[LAK on r2SCAN geometries] amorphous InGaZnO4 quenched at 3 K/ps, Ga atom (bonded to 4 O; 3.58 Å from the defect) at interstitial H (charge -1; as H on metal; nearest metals In at 1.8 Å, Zn at 1.9 Å, Zn at 2.1 Å, Zn at 2.3 Å and In at 3.2 Å) (remark: such values missed their lab check; a learned potential made the glass; usually not the lowest form at this charge; includes a lasting rearrangement of the glass): quadrupole coupling C_Q of ⁷¹Ga = 17.1 MHz
[LAK on r2SCAN geometries] amorphous 1:3:6 indium-gallium-zinc oxide, Ga atom (bonded to 5 O at 1.80 to 2.34 Å), non-defective cell, melt-quench realization 1 (remark: such values missed their lab check; a learned potential made the glass): quadrupole coupling C_Q of ⁷¹Ga = 23.8 MHz
[LAK on r2SCAN geometries] amorphous 1:3:2 indium-gallium-zinc oxide, Ga atom (bonded to 4 O; 3.96 Å from the defect) at an O vacancy holding one H (charge -1; as H on metal; the missing O was bonded to 1 In, 1 Ga and 2 Zn; nearest metals Ga at 1.5 Å, Zn at 1.9 Å, Zn at 2.6 Å, In at 2.7 Å and Ga at 3.6 Å) (remark: such values missed their lab check; a learned potential made the glass; it may ionize in a larger cell; metals trap two of the electrons, and in HSE06 such forms are almost never as stable as charge +1; the sign means little, as η is near 1): quadrupole coupling C_Q of ⁷¹Ga = 10.9 MHz
[r2SCAN] amorphous In-Ga oxide (In:Ga = 2:1), Ga atom (bonded to 4 O; 2.28 Å from the defect) at interstitial H (charge -1; as H on metal; nearest metals In at 1.8 Å, In at 2.2 Å, Ga at 2.3 Å, In at 2.6 Å and Ga at 3.5 Å) (remark: such values missed their lab check; a learned potential made the glass; usually not the lowest form at this charge): quadrupole coupling C_Q of ⁷¹Ga = 33.8 MHz, field-gradient asymmetry η = 0.40
[r2SCAN] amorphous 2:1:1 indium-gallium-zinc oxide, Ga atom (bonded to 4 O; 3.77 Å from the defect) at interstitial H (charge -1; as H on metal; nearest metals Zn at 1.7 Å, Zn at 1.7 Å, In at 2.5 Å, Ga at 3.0 Å and Zn at 3.2 Å) (remark: such values missed their lab check; a learned potential made the glass; usually not the lowest form at this charge): quadrupole coupling C_Q of ⁷¹Ga = 22.6 MHz, field-gradient asymmetry η = 0.67
[LAK on r2SCAN geometries] amorphous Ga-Zn oxide (Ga:Zn = 1:2), Ga atom (bonded to 5 O; 2.43 Å from the defect) at interstitial H (charge -1; as a hydroxyl; nearest metals Ga at 2.4 Å, Zn at 2.5 Å, Zn at 2.5 Å, Zn at 2.6 Å and Zn at 3.0 Å) (remark: such values missed their lab check; a learned potential made the glass; it may ionize in a larger cell; metals trap two of the electrons, and in HSE06 such forms are almost never as stable as charge +1): quadrupole coupling C_Q of ⁷¹Ga = -27.2 MHz
[r2SCAN] amorphous In-Ga-Zn oxide (In:Ga:Zn = 3:2:1), Ga atom (with a share of the trapped electrons; neighbours O at 1.88, 1.92 and 1.94 Å; nearest metal In at 2.62 Å; 2.08 Å from the defect) at an O vacancy holding one H (charge -1; as H on metal; the missing O was bonded to 2 In, 1 Ga and 1 Zn; nearest metals Ga at 2.1 Å, In at 2.1 Å, Zn at 2.4 Å, In at 2.5 Å and In at 3.6 Å) (remark: such values missed their lab check; a learned potential made the glass; metals trap two of the electrons, and in HSE06 such forms are almost never as stable as charge +1; includes a lasting rearrangement of the glass): quadrupole coupling C_Q of ⁷¹Ga = 46.0 MHz, field-gradient asymmetry η = 0.30
[HSE06 on r2SCAN geometries] amorphous InGaO_x (In/Ga = 1/2), Ga atom (bonded to 5 O; 3.47 Å from the defect) at an O vacancy holding two H (charge 0; as two H on metals; the missing O was bonded to 1 In and 2 Ga; nearest metals Ga at 1.9 Å, In at 2.4 Å, In at 3.1 Å, Ga at 3.3 Å and Ga at 3.4 Å) (remark: such values missed their lab check; a learned potential made the glass; includes a lasting rearrangement of the glass; the sign means little, as η is near 1): quadrupole coupling C_Q of ⁷¹Ga = 11.1 MHz
[r2SCAN] amorphous 2:1:3 indium-gallium-zinc oxide, Ga atom (bonded to 4 O; 3.40 Å from the defect) at interstitial H (charge -1; as H on metal; nearest metals Ga at 1.7 Å, Zn at 2.0 Å, Zn at 2.4 Å, Zn at 2.8 Å and Zn at 3.2 Å) (remark: such values missed their lab check; a learned potential made the glass; usually not the lowest form at this charge): quadrupole coupling C_Q of ⁷¹Ga = -15.6 MHz, field-gradient asymmetry η = 0.41
[HSE06 on r2SCAN geometries] amorphous InGaO_x (In/Ga = 1/1), Ga atom (bonded to 5 O at 1.80 to 2.21 Å), non-defective cell, melt-quench realization 4 (remark: such values missed their lab check; a learned potential made the glass): quadrupole coupling C_Q of ⁷¹Ga = 27.7 MHz
[r2SCAN with semicore states] amorphous form of Ga2O3, Ga atom (bonded to 4 O at 1.80 to 1.93 Å), non-defective cell, melt-quench realization 2 (remark: such values missed their lab check; a learned potential made the glass): quadrupole coupling C_Q of ⁷¹Ga = 21.3 MHz
[LAK on r2SCAN geometries] amorphous In-Ga-Zn oxide (In:Ga:Zn = 2:3:1), Ga atom (bonded to 5 O; to 4 O without the defect; 3.89 Å from the defect) at an O vacancy holding one H (charge -1; as H on metal; the missing O was bonded to 2 In and 1 Ga; nearest metals Ga at 1.8 Å, In at 2.2 Å, In at 2.2 Å, Ga at 3.4 Å and In at 3.5 Å) (remark: such values missed their lab check; a learned potential made the glass; it may ionize in a larger cell; metals trap two of the electrons, and in HSE06 such forms are almost never as stable as charge +1; includes a lasting rearrangement of the glass): quadrupole coupling C_Q of ⁷¹Ga = -12.0 MHz
[r2SCAN with semicore states] amorphous GaZnO_x (Ga/Zn = 2/1), Ga atom (bonded to 4 O at 1.80 to 1.93 Å) (the lower in coupling of 2 such), non-defective cell, melt-quench realization 2 (remark: such values missed their lab check; a learned potential made the glass; the sign means little, as η is near 1): quadrupole coupling C_Q of ⁷¹Ga = -25.9 MHz
[LAK on r2SCAN geometries] amorphous In-Ga-Zn oxide (In:Ga:Zn = 5:1:6), Ga atom (bonded to 4 O at 1.84 to 1.88 Å), defect-free, quenched sample 4 (remark: such values missed their lab check; a learned potential made the glass): quadrupole coupling C_Q of ⁷¹Ga = -12.4 MHz
[r2SCAN] amorphous In-Ga-Zn oxide (In:Ga:Zn = 1:1:2), Ga atom (bonded to 4 O; 2.91 Å from the defect) at interstitial H (charge +1; as a hydroxyl; nearest metals In at 2.5 Å, In at 2.6 Å, Zn at 2.7 Å, In at 2.8 Å and Zn at 2.8 Å) (remark: such values missed their lab check; a learned potential made the glass; the sign means little, as η is near 1): quadrupole coupling C_Q of ⁷¹Ga = 13.1 MHz, field-gradient asymmetry η = 0.90
[HSE06 on r2SCAN geometries] amorphous Ga-Zn oxide (Ga:Zn = 5:1), Ga atom (bonded to 5 O and 1 H; to 4 O without the defect; 1.84 Å from the defect) at an O vacancy holding one H (charge +1; as H on metal; the missing O was bonded to 3 Ga; nearest metals Ga at 1.8 Å, Ga at 2.0 Å, Ga at 2.0 Å, Zn at 3.2 Å and Ga at 3.4 Å) (remark: such values missed their lab check; a learned potential made the glass; includes a lasting rearrangement of the glass): quadrupole coupling C_Q of ⁷¹Ga = -21.5 MHz